Simulation summary

Within a mean-field microkinetic model on r2SCAN+rVV10//rev-vdW-DF2 (worse than guessing on published processes), thermal atomic layer deposition of Ru on Ru(0001) from RuH$_2$(PF$_3$)$_4$ and H$_2$O, with RuH$_2$(PF$_3$)$_4$ dosed first (doses: 10 Pa for 2 s then 100 Pa for 10 s, with 5 s purges) (remark: this model missed its lab check; unlimited, CVD-like growth from an endless supply of gas) is found to have a net growth per cycle of ruthenium at a deposition temperature of 100 °C of 0.29 atoms/nm².